| Crystal | Case | Method | Remark | E_TS − [E(neutral passivated site) + E(H₂S, gas)] [eV] |
|---|---|---|---|---|
| SiO₂ on Si₀.₇₅Ge₀.₂₅(001) pseudomorphic to Si | Si dangling bond (backed by two Si and one Ge, a centre of the Pb family) near the interface, 0.9 Å into the Si0.75Ge0.25 from interface 1, total charge 0, reaction: Si-H + H2S → Si-SH + H2 | HSE06 | one path at one site in one model; not checked against measurements | 2.27 |